First-principles data

## amorphous HfO$_{2}$ surface with an F coverage of 6.7 nm⁻², reaction Hf(hfac)* + F* + Hhfac(g) → Hf(hfac)2* + HF(g) at a top Hf atom (originally bonded to 5 F and 1 O), 1.19 nm² cell
r2SCAN+rVV10 results
remark: not checked against measurements; a state may be metastable; crowded by its periodic images; one patch of a glass that a learned potential made; the surface is metastable, as it has a lower form
reaction energy of the ligand's uptake: -0.21 eV

## AlF$_{3}$ in amorphous form, reaction Al(CH3)* + F* + CH4(g) → Al(CH3)2* + HF(g) at a top Al atom (originally bonded to 5 F), 1.39 nm² cell
ωB97M-V//r2SCAN+rVV10 results
remark: not checked against measurements; a state may be metastable; one site of one small amorphous model
reaction energy of the ligand's uptake: 2.97 eV

## bare bixbyite In$_{2}$O$_{3}$(111) surface, reaction In(hfac)* + Hhfac(g) → In(hfac)2* + H* (on O) at a top In atom (originally bonded to 5 O), 1.78 nm² cell
ωB97M-V//r2SCAN+rVV10 results
remark: not checked against measurements; a state may be metastable
reaction energy of the ligand's uptake: -1.66 eV

## ZnF$_{2}$(110) surface with one added formula unit of ZnF$_{2}$, reaction Zn* + F* + Al(CH3)3(g) → Zn(CH3)* + AlF(CH3)2(g) at the added Zn atom (originally bonded to 5 F), 1.65 nm² cell
rev-vdW-DF2//r2SCAN+rVV10 results
remark: not checked against measurements
reaction energy of the ligand's uptake: -1.14 eV

## fluorinated α-Al2O3(0001), with 15.3 F per nm², reaction Al* + F* + HNMe2(g) → Al(NMe2)* + HF(g) at a top Al atom (originally bonded to 3 O and 3 F), 1.37 nm² cell
RPBE//r2SCAN+rVV10 results
remark: not checked against measurements
reaction energy of the ligand's uptake: 2.78 eV

## InF3(01-12), reaction In(NMe2)2* + F* + Ga(NMe2)3(g) → In(NMe2)3* + GaF(NMe2)2(g) at a top In atom (originally bonded to 6 F), 1.17 nm² cell
r2SCAN+rVV10 results
remark: not checked against measurements; a state may be metastable
reaction energy of the ligand's uptake: 0.24 eV

## β-ZrF4(100) with one added ZrF4 unit, reaction Zr(acac)* + F* + Sn(acac)2(g) → Zr(acac)2* + SnF(acac)(g) at the added Zr atom (originally bonded to 6 F), 1.54 nm² cell
HSE06-D3(BJ)//r2SCAN+rVV10 results
remark: not checked against measurements
reaction energy of the ligand's uptake: -0.84 eV

## surface-fluorinated wurtzite ZnO(10$\bar{1}$0), θ(F) = 11.9 nm⁻², reaction Zn(CH3CN)* + CH3CN(g) → Zn(CH3CN)2* at a top Zn atom (originally bonded to 4 F and 1 O), 1.34 nm² cell
RPBE//r2SCAN+rVV10 results
remark: not checked against measurements; the surface is metastable, as it has a lower form
reaction energy of the ligand's uptake: 0.22 eV

## fluorinated ($\bar{1}$11) surface of monoclinic ZrO$_{2}$ with 18.0 F atoms per nm², reaction ZrH3* + F* + H2(g) → ZrH4* + HF(g) at a top Zr atom (originally bonded to already come out onto the surface, 6.4 Å from its site, and has 6 F), in a rebuilt form of the surface, 1.33 nm² cell
HSE06-D3(BJ)//r2SCAN+rVV10 results
remark: not checked against measurements; includes a rearrangement of the surface; the surface has many rebuilt forms, and lower ones may exist; the surface is metastable, as it has a lower form
reaction energy of the ligand's uptake: 1.91 eV

## β-Ga$_{2}$O$_{3}$(010) slab with a fluorinated surface holding 11.6 F per nm², reaction Ga* + F* + Sn(acac)2(g) → Ga(acac)* + SnF(acac)(g) at a top Ga atom (originally bonded to 3 F and 2 O), 1.37 nm² cell
rev-vdW-DF2//r2SCAN+rVV10 results
remark: not checked against measurements; the surface is metastable, as it has a lower form
reaction energy of the ligand's uptake: -1.13 eV

## LaF$_{3}$(0001) slab, reaction LaI* + F* + HI(g) → LaI2* + HF(g) at a top La atom (originally bonded to 9 F), 1.33 nm² cell
RPBE//r2SCAN+rVV10 results
remark: not checked against measurements
reaction energy of the ligand's uptake: 0.21 eV

## CuCl2(001), reaction Cu* + TMEDA(g) → Cu(TMEDA)* (TMEDA = tetramethylethylenediamine) at a top Cu atom (originally bonded to 4 Cl), 1.67 nm² cell
rev-vdW-DF2//r2SCAN+rVV10 results
remark: not checked against measurements; a lower magnetic state may exist; a state may be metastable; its electronic state is in doubt
reaction energy of the ligand's uptake: -1.22 eV